A Be substitutional on Si (Be<sub>Si</sub>) in 3C-silicon carbide (global-minimum configuration found for each charge state) was studied in r2SCAN meta-GGA (remark: not checked against measurements), where its charge-state transition level (-2/-1) referenced to the VBM equals 0.92 eV, its pressure coefficient of the (-1/-2) charge transition level with respect to the valence band edge equals -2 meV/GPa and its pressure coefficient of the (-1/-2) transition level relative to the conduction band, as depth below the CBM equals -1 meV/GPa. Experimentally, SiC (phase not stated) has a defect level above the valence band of 0.42 eV (for Be, Hall mobility, acceptor, one of two levels of double acceptor, simplified analysis, Hall measurements). Within B2GP-PLYP-D3(BJ)//ωB97X-D3(BJ), the gas-phase dissociative ionization e⁻ + CH2FCH=CH2 → allyl⁺ + F + 2 e⁻ (parent molecule: 3-fluoropropene, allyl: allyl radical) (remark: this method's mean absolute error is over its lab check's limit) is found to have a thermochemical threshold at 0 K of 12.06 eV. an excess Al atom in non-crystalline SiO<sub>2</sub> (charge q = 0, average of all cells) was studied in HSE06 on r²SCAN geometries (remark: not checked against measurements; a learned potential made the glass; a lower path may be missing; charge or spin leaves the guest in some cells), where its migration barrier over 10 Å from the lowest-energy site equals 2.60 eV. the gas-phase ion-pair formation e⁻ + Mo(PhEt)(CO) → Mo(CO)⁻ + PhEt⁺ + e⁻ (PhEt: ethylbenzene) was studied in PBE0-D3(BJ)//ωB97X-D3(BJ) (remark: not checked against measurements; the double hybrid and the other functionals disagree; a ground state's spin is unsure), where its thermochemical threshold at 0 K equals 10.40 eV. the CH<sub>3</sub>C(CH<sub>2</sub>)CH<sub>3</sub>* + O* → CH<sub>3</sub>C(CH<sub>2</sub>)CH<sub>2</sub>* + OH* step on the (110) surface of W was studied in harmonic transition-state theory on RPBE//rev-vdW-DF2, where its log10 of the forward rate constant in site⁻¹ s⁻¹ at 200 °C and unit coverages equals -1.7, its log10 of the forward rate constant in site⁻¹ s⁻¹ at 300 °C and unit coverages equals 0.8, its log10 of the forward rate constant in site⁻¹ s⁻¹ at 400 °C and unit coverages equals 2.5 and its log10 of the site-normalized backward rate constant in s⁻¹ at unit coverages, 300 °C equals 5.3. YRh<sub>2</sub>Ge<sub>2</sub> in I4/mmm (r2SCAN-relaxed structure) was studied in PBEsol + Boltzmann transport with a constant mean free path (remark: the same calculation in r2SCAN missed its lab check), where its effective carrier density derived from the magnitude of the averaged Hall coefficient at 295 K equals 2.73 ×10²² cm⁻³ and its Hall mobility μ<sub>H</sub> at 295 K per nanometer of mean free path equals 1.45 cm²/Vs. CCHCH<sub>2</sub>CCCH<sub>2</sub>CH<sub>2</sub>CO adsorbed on the Ir(211) surface was studied in r²SCAN+rVV10//rev-vdW-DF2 (remark: the same calculation in rev-vdW-DF2 missed its lab check), where its formation energy E<sub>f</sub> with respect to gaseous CH<sub>4</sub>, H<sub>2</sub>O and H<sub>2</sub> equals 7.06 eV. Within r2SCAN meta-GGA, As on C's site in C in Fd-3m (in its lowest form at each charge) is found to have a relaxation volume of the defect with charge 0 of 11.9 Å3, a formation energy sensitivity to equibiaxial tensile strain in the (001) plane for the defect with charge 0, ∂E<sub>form</sub>/∂ε of -598 meV/%, a strain derivative of the defect formation energy for uniaxial stress along [110] (tensile strain positive), charge state 0, minimum over defect orientations of -331 meV/% and a dE_f/dε for uniaxial stress ∥ [110] (ε > 0 in tension, q = 0, max. over orientations) of -259 meV/%.